Computed values

* M-phase (P21/c) HfO2 (-111) film with 6 layers of metal ions and vacuum on both sides, bare, doped with 1 Nb for Hf and 1 N for O per 44 Å² cell, dopants in the middle layers: r²SCAN+rVV10 (remark: not checked against measurements) average effective coordination number (ECN) of niobium atoms 6.0, average Nb bond length 2.048 angstrom, average Bader charge on the niobium atoms 2.76 e, mean number of cations bound to N 4, average N bond length 2.150 angstrom, average Bader charge on the nitrogen atoms -1.59 e